| formula | symmetry | system | theory | remark | formation energy [eV/atom] |
|---|---|---|---|---|---|
| orthorhombic V3Mo | Immm | - | MACE-MPA-0 (machine-learned potential) | - | -0.07 |
| hexagonal ZrCuAl | P-6m2 | - | r2SCAN-L | doubtful: it includes the strain energy of another functional's geometry | -0.41 |
| Ti2NiAl | I4/mmm | - | HSE06 hybrid DFT | doubtful: it includes the strain energy of another functional's geometry | -0.43 |
| triclinic CsHIF7 | P-1 | - | HSE06 hybrid DFT | - | -1.94 |
| orthorhombic Fe9AlGa2 | Immm | - | PET-OMat-S (machine-learned potential) | - | -0.12 |
| PbZn2CdSSe3 | Pmm2 | - | SCAN+rVV10 | - | -0.59 |
| orthorhombic CaNbBi2O8 | Cmmm | - | r2SCAN+D3(BJ)-ATM | - | -1.96 |
| Ru3NiAl6 | Amm2 | - | r2SCAN meta-GGA | - | -0.70 |
| rhombohedral Sr3CaPt2Pd | R3m | - | vdW-DF-C09 | - | -0.68 |
| tetragonal WPt3Cu2 | P4/mmm | - | r2SCAN meta-GGA | - | -0.23 |
| tetragonal CsRbHgTe | P4222 | - | DFT (PBEsol) | - | -0.73 |
| orthorhombic Yb2Ni4As3P | Amm2 | - | DFT-LDA | doubtful: it includes the strain energy of another functional's geometry | -0.90 |
| rhombohedral Nb3PdS6 | R-3 | - | PET-OMAD-S (machine-learned potential) | - | -1.01 |
| orthorhombic Ta11Nb | Cmmm | - | HSE06 hybrid DFT | doubtful: it includes the strain energy of another functional's geometry | -0.01 |
| cubic K2MnH6 | Fm-3m | - | r2SCAN meta-GGA | - | -0.22 |
| Ti5Sb | Cmmm | - | HSE06 hybrid DFT | doubtful: it includes the strain energy of another functional's geometry | -0.27 |
| orthorhombic SrIn5 | Cmmm | - | r2SCAN meta-GGA | - | -0.27 |
| CdMg2Zn2O5 | C2 | - | DFT (PBEsol) | - | -1.87 |
| monoclinic ordered SnS1.5Se0.5 | Cm | ultrathin sheet, 1-layer-thick film | r2SCAN+D3(BJ) | - | -0.47 |
| Cd4Hg3ZnS8 | Pm | - | PET-MAD-S 1.6+D3(BJ) (machine-learned potential) | - | -0.65 |
| Sc4FeGa | C2/c | - | HSE06 hybrid DFT | doubtful: it includes the strain energy of another functional's geometry | -0.09 |
| tetragonal ZrTa2WC4 | I-4m2 | - | r2SCAN meta-GGA | - | -0.58 |
| monoclinic La2AgAs2O | C2/m | - | BEEF-vdW | doubtful: it includes the strain energy of another functional's geometry | -1.68 |
| Ti6PdSb | Pm-3 | - | DFT (PBEsol) | - | -0.42 |
| monoclinic NbSn2Te2S2Se2 | Cm | - | r2SCAN meta-GGA | doubtful: it includes the strain energy of another functional's geometry | -0.49 |
| orthorhombic Mg3Y2Au2 | Cmmm | - | rMS-RPBEl | - | -0.54 |
| IrAsTe | Pca21 | - | DFT-LDA | doubtful: it includes the strain energy of another functional's geometry | -0.47 |
| Ba4MgZnBi4 | I222 | - | HSE06 hybrid DFT | - | -0.95 |
| trigonal LaAg3Sb2 | P-3m1 | - | HSE06 hybrid DFT | doubtful: it includes the strain energy of another functional's geometry | -0.54 |
| orthorhombic Y7Ni2Te2 | Imm2 | - | DFT (PBEsol) | - | -0.70 |
| tetragonal Pt4Pd3Sb | I4/mmm | - | DFT (PBEsol) | - | -0.16 |
| tetragonal Ti2Ga3 | P4/m | - | r2SCAN meta-GGA | - | -0.51 |